Crystal, Space group, Method, Result
K₃TlAs₂ (potassium thallium arsenide), Ibam, r²SCAN+rVV10, first-neighbor distance r(Tl–As) 2.80 angstrom; first-neighbor distance r(K–As) 3.29 angstrom
TiPt intermetallic, Pnma, r²SCAN, first-neighbor distance r(Ti–Pt) 2.59 angstrom
Y₃Mg₃Co intermetallic, Fd3̄m, r²SCAN, first-neighbor distance r(Y–Co) 2.69 angstrom; smallest magnesium–magnesium separation d_min 3.04 angstrom
TaV₃Ru₆ intermetallic, P2₁/m, r²SCAN, first-neighbor distance r(V–Ru) 2.41 angstrom; smallest ruthenium–ruthenium separation d_min 2.64 angstrom; first-neighbor distance r(Ta–Ru) 2.66 angstrom
Ca₂MnRhO₆ (calcium manganese rhodium oxide), C2/m, r²SCAN+U, first-neighbor distance r(Mn–O) 1.90 angstrom; first-neighbor distance r(Rh–O) 1.98 angstrom; first-neighbor distance r(Ca–O) 2.27 angstrom
VMnIr₆ intermetallic, P6̄m2, r²SCAN, first-neighbor distance r(Mn–Ir) 2.66 angstrom; first-neighbor distance r(V–Ir) 2.67 angstrom
IrKCl₂F₄, P4₂/mcm, r²SCAN, first-neighbor distance r(Ir–F) 1.90 angstrom; first-neighbor distance r(Ir–Cl) 2.28 angstrom; first-neighbor distance r(K–F) 2.91 angstrom
americium disulfide, P2₁/c, r²SCAN, smallest sulfur–sulfur separation d_min 2.11 angstrom; first-neighbor distance r(Am–S) 2.82 angstrom
K₃I₂Br, P3̄m1, r²SCAN+rVV10, first-neighbor distance r(K–Br) 3.32 angstrom; first-neighbor distance r(K–I) 3.48 angstrom
Sr₃MgIn₁₂ intermetallic, P4/mmm, r²SCAN, smallest indium–indium separation d_min 3.15 angstrom; first-neighbor distance r(Mg–In) 3.21 angstrom; first-neighbor distance r(Sr–In) 3.34 angstrom
La₃Ag intermetallic, P4/mmm, r²SCAN, first-neighbor distance r(La–Ag) 3.29 angstrom; smallest lanthanum–lanthanum separation d_min 3.71 angstrom
LaMnGaO₅ (lanthanum manganese gallium oxide), Pbam, r²SCAN+U, first-neighbor distance r(Mn–O) 1.91 angstrom; first-neighbor distance r(Ga–O) 1.92 angstrom; first-neighbor distance r(La–O) 2.42 angstrom